## trigonal Cu2SSe (space group P3m1, No. 156), under biaxial strain of -2% in the (100) plane
SevenNet-l3i5 (machine-learned potential) results
E_strain: 3.455 meV atom⁻¹
mean biaxial stress (tension positive): -1.569 GPa

## KNiPS4 (space group P42/mnm), +3% biaxial strain in the (001) plane, other dimensions held
PET-OMat-S (machine-learned potential) results
E_strain: 9.567 meV atom⁻¹
mean biaxial stress (tension positive): 1.724 GPa

## orthorhombic GeSiCSn (space group Pmn21, No. 31), +1.5% uniaxial strain parallel to [100]
SevenNet-l3i5 (machine-learned potential) results
E_strain: 1.705 meV atom⁻¹
uniaxial normal stress (compression negative): 2.091 GPa

## CdSnGe2O7 (space group C2), -1.6% biaxial strain in the (001) plane
MACE-MPA-0+D3(BJ) (machine-learned potential) results
E_strain: 3.191 meV atom⁻¹
mean biaxial stress (tension positive): -2.471 GPa

## rhombohedral GaInSc2O6 (space group R3, No. 146), under biaxial strain of +1.5% in the (0001) plane
PBEsol results
E_strain: 5.260 meV atom⁻¹
mean biaxial stress (tension positive): 5.113 GPa

## Ag3Cu3Sn2 (space group Pm), +2.4% biaxial strain in the (001) plane, other dimensions held
PET-MAD-S 1.6 (machine-learned potential) results
E_strain: 11.38 meV atom⁻¹
mean biaxial stress (tension positive): 4.365 GPa

## rhombohedral K4Cl3Br (space group R-3m, No. 166), +3% biaxial strain in (0001), no Poisson relaxation
PET-MAD-S 1.6 (machine-learned potential) results
E_strain: 6.781 meV atom⁻¹
mean biaxial stress (tension positive): 1.050 GPa

## In6AlAs5Sb2 (space group Cm), -0.5% uniaxial strain along [010]
PBEsol results
E_strain: 0.165 meV atom⁻¹
uniaxial normal stress (compression negative): -0.354 GPa

## cubic In4PAs3 (space group P-43m, No. 215), +1.6% uniaxial strain parallel to [111]
r2SCAN results
E_strain: 2.158 meV atom⁻¹
uniaxial normal stress (compression negative): 1.578 GPa

## monoclinic SiO2 (space group C2, No. 5), under biaxial strain of -2% in the (001) plane
Tersoff (force field) results
E_strain: 4.289 meV atom⁻¹
mean biaxial stress (tension positive): -1.808 GPa

## Sc5InN6 (space group P2/m), +1% uniaxial strain along [010]
PBE results
E_strain: 1.202 meV atom⁻¹
uniaxial normal stress (compression negative): 3.416 GPa

## greenockite (CdS), under biaxial strain of +0.75% in the (0001) plane
PBE results
E_strain: 0.820 meV atom⁻¹
mean biaxial stress (tension positive): 0.656 GPa

## trigonal HfSSe (space group P3m1, No. 156), under biaxial strain of -1.5% in the (0001) plane
rev-vdW-DF2 results
E_strain: 5.227 meV atom⁻¹
mean biaxial stress (tension positive): -2.432 GPa

## monoclinic Al2Ga3InN6 (space group Cm, No. 8), under biaxial strain of +1% in the (001) plane
PET-OMAD-S (machine-learned potential) results
E_strain: 2.689 meV atom⁻¹
mean biaxial stress (tension positive): 3.655 GPa

## HfZrTi2O8 (space group Cm), -2% uniaxial strain along [010]
r2SCAN results
E_strain: 3.606 meV atom⁻¹
uniaxial normal stress (compression negative): -4.288 GPa

## trigonal Zn2SSe (space group P3m1, No. 156), under biaxial strain of -2.4% in the (0001) plane
PET-OMAD-S (machine-learned potential) results
E_strain: 10.74 meV atom⁻¹
mean biaxial stress (tension positive): -3.549 GPa